DFT results

| crystal | symmetry | system | method | result |
|---|---|---|---|---|
| β-gallium(III) selenide | Cc | - | a thermal average over PBEsol's bands (fitted to HSE06's, with spin-orbit coupling) | conduction-band conductivity mass m*σ based on HSE06 band energies 0.188 mₑ; valence-band conductivity effective mass based on HSE06 bands 0.569 mₑ |
| Ge₂O₆Pb | P3̄1m | temperature: 300 | HSE06 | component of the lattice thermal conductivity tensor along c at room temperature (DFT-HSE06, BTE) 18.71 W m-1 K-1 |